Calculated properties

With HISS, we obtain for a Ge vacancy near the interface of pseudomorphic Si0.5Ge0.5 on Si(001) (3.5 Å into the Si0.5Ge0.5 from interface 1, at a site bonded to 2 Ge + 2 Si) (remark: one site in one model; the same calculation in HSE06 missed its lab check) a -1/-2 trap level above the Si<sub>0.5</sub>Ge<sub>0.5</sub> valence band edge of 0.67 eV.
With HISS, we obtain for an O vacancy near the interface of SiO<sub>2</sub> on Si-strained Si<sub>0.5</sub>Ge<sub>0.5</sub>(001) (2.7 Å into the amorphous SiO2 from interface 1, at a site bonded to 2 Si) (remark: one site in one model; one charge is only metastable; the same calculation in HSE06 missed its lab check) a +1/0 trap level above the Si<sub>0.5</sub>Ge<sub>0.5</sub> valence band edge of -3.19 eV.